[HSE06 on r2SCAN geometries] a-Ga-Zn-O (cation ratio Ga:Zn = 1:2), O atom (bonded to 1 Ga and 3 Zn; 3.40 Å from the defect) at an O vacancy (charge 0; the missing O was bonded to 1 Ga and 3 Zn; nearest metals Zn at 1.5 Å, Ga at 1.7 Å, Zn at 2.2 Å, Zn at 2.2 Å and Zn at 3.3 Å) (remark: such values missed their lab check; a learned potential made the glass): ¹⁷O quadrupole coupling constant (C_Q) = 3.59 MHz
[HSE06 on r2SCAN geometries] a-Ga-Zn-O (cation ratio Ga:Zn = 1:1), O atom (neighbours Ga at 1.88 Å (which has 4 O), Ga at 1.88 Å (4 O), Ga at 1.89 Å (4 O); 2.84 Å from the defect) at an O vacancy holding one H (charge +1; as H on metal; the missing O was bonded to 1 Ga and 3 Zn; nearest metals Zn at 2.0 Å, Zn at 2.0 Å, Ga at 2.1 Å, Zn at 2.1 Å and Ga at 3.2 Å) (remark: such values missed their lab check; a learned potential made the glass): ¹⁷O quadrupole coupling constant (C_Q) = 5.81 MHz, quadrupolar asymmetry parameter ηQ = 0.34
[HSE06 on r2SCAN geometries] a-In-Ga-O (cation ratio In:Ga = 1:2), O atom (bonded to 1 In and 2 Ga; 2.57 Å from the defect) at interstitial H (charge -1; as a hydroxyl; nearest metals Ga at 2.5 Å, In at 2.7 Å, Ga at 3.1 Å, In at 3.2 Å and Ga at 3.2 Å) (remark: such values missed their lab check; a learned potential made the glass; the structure isn't a minimum in HSE06; metals trap two of the electrons, and in HSE06 such forms are almost never as stable as charge +1; includes a lasting rearrangement of the glass): ¹⁷O quadrupole coupling constant (C_Q) = 5.39 MHz
[HSE06 on r2SCAN geometries] amorphous phase of In-Ga-Zn-O with 2:1:3 cation stoichiometry, O atom (bonded to 2 In, 1 Ga and 1 Zn; 3.93 Å from the defect) at interstitial H (charge -1; as a hydroxyl; nearest metals Ga at 2.3 Å, In at 2.7 Å, Zn at 2.7 Å, In at 2.9 Å and In at 3.0 Å) (remark: such values missed their lab check; a learned potential made the glass; the structure isn't a minimum in HSE06; it may ionize in a larger cell; metals trap two of the electrons, and in HSE06 such forms are almost never as stable as charge +1): ¹⁷O quadrupole coupling constant (C_Q) = -2.09 MHz
[HSE06 on r2SCAN geometries] amorphous In-Ga-Zn oxide (In:Ga:Zn = 3:2:1), O atom (bonded to 4 In; 3.36 Å from the defect) at an O vacancy holding one H (charge -1; as H on metal; the missing O was bonded to 3 In; nearest metals In at 1.9 Å, In at 2.0 Å, In at 2.4 Å, In at 3.0 Å and Ga at 3.5 Å) (remark: such values missed their lab check; a learned potential made the glass; metals trap two of the electrons, and in HSE06 such forms are almost never as stable as charge +1): ¹⁷O quadrupole coupling constant (C_Q) = -2.19 MHz
[r2SCAN meta-GGA] a-Ga-Zn-O (cation ratio Ga:Zn = 5:1), O atom (bonded to 3 Ga at 1.80 to 2.13 Å), defect-free, quenched sample 8 (remark: such values missed their lab check; a learned potential made the glass): ¹⁷O quadrupole coupling constant (C_Q) = 5.39 MHz, quadrupolar asymmetry parameter ηQ = 0.71
[HSE06 on r2SCAN geometries] amorphous phase of In-Ga-Zn-O with 3:1:2 cation stoichiometry, O atom (bonded to 1 In and 2 Ga; 2.58 Å from the defect) at interstitial H (charge -1; as a hydroxyl; nearest metals Zn at 2.4 Å, Zn at 2.5 Å, Ga at 2.9 Å, Ga at 3.2 Å and In at 3.3 Å) (remark: such values missed their lab check; a learned potential made the glass; it may ionize in a larger cell; metals trap two of the electrons, and in HSE06 such forms are almost never as stable as charge +1; includes a lasting rearrangement of the glass): ¹⁷O quadrupole coupling constant (C_Q) = 5.75 MHz
[HSE06 on r2SCAN geometries] amorphous phase of In-Ga-Zn-O with 2:3:1 cation stoichiometry, O atom (bonded to 3 Ga and 1 Zn; to 1 In and 3 Ga without the defect; 2.65 Å from the defect) at interstitial H (charge -1; as H on metal; nearest metals Ga at 1.6 Å, In at 1.9 Å, Ga at 2.9 Å, In at 3.3 Å and Ga at 3.4 Å) (remark: such values missed their lab check; a learned potential made the glass; usually not the lowest form at this charge; includes a lasting rearrangement of the glass; the sign means little, as η is near 1): ¹⁷O quadrupole coupling constant (C_Q) = -2.78 MHz